Calculated properties

[HSE06] Ruddlesden-Popper SrSm2Al2O7 (remark: 4f levels left out): calculated minimum direct energy gap = 5.42 eV